{"formula": "gaseous W((CH3)3CN)2(N(CH3)2)I", "xc": "ωB97X-D3(BJ)", "total dipole moment [D]": 3.73}
{"formula": "gaseous Si(OMe)3(dmae)", "case": "name: (2-dimethylaminoethoxy)trimethoxysilane", "xc": "ωB97M-V without VV10//ωB97X-D3(BJ)", "permanent dipole moment [D]": 1.38}
{"formula": "gaseous Se(OH)(OtBu)", "case": "name: (tert-butoxo)(hydroxo)selenium", "xc": "ωB97M-V without VV10//ωB97X-D3(BJ)", "permanent dipole moment [D]": 0.69}
{"formula": "gaseous Ni(SiH3)(NO)", "xc": "ωB97X-D3(BJ)", "remark": "spin-contaminated", "total dipole moment [D]": 2.77}
{"formula": "gaseous RuH(SiHCl2)(acac)2(CO)", "case": "acac: acetylacetonate", "xc": "ωB97X-D3(BJ)", "total dipole moment [D]": 5.07}
{"formula": "gaseous Cr(C6H5Cl)(CO)3 (C6H5Cl has SMILES Clc1ccccc1)", "case": "from the crystal structure (P212121, Z = 4, primitive cell)", "xc": "rev-vdW-DF2", "permanent dipole moment [D]": 5.39, "mean r(Cr–C) [Å]": 2.084}
{"formula": "gaseous In(CH3)2(PH2)", "xc": "ωB97X-D3(BJ)", "total dipole moment [D]": 1.68}
{"formula": "gaseous Sn(SiHCl2)Cl", "xc": "ωB97X-D3(BJ)", "total dipole moment [D]": 2.30}
{"formula": "gaseous RuH(SiH3)(cod)(CO)2", "case": "cod: 1,5-cyclooctadiene", "xc": "ωB97X-D3(BJ)", "total dipole moment [D]": 4.45}
{"formula": "gaseous MoH(SiCl3)Cp2", "xc": "ωB97X-D3(BJ)", "total dipole moment [D]": 6.89}
{"formula": "gaseous MoOBrCl3", "xc": "ωB97X-D3(BJ)", "total dipole moment [D]": 0.14}
{"formula": "gaseous Li2Pb2(OtBu)6", "case": "from the P21/c crystal, 2 f.u. per primitive cell", "xc": "rev-vdW-DF2", "permanent dipole moment [D]": 0.00, "mean r(Pb–O) [Å]": 2.249, "mean r(Li–O) [Å]": 1.991, "average Li-Li separation across bridges [Å]": 2.623}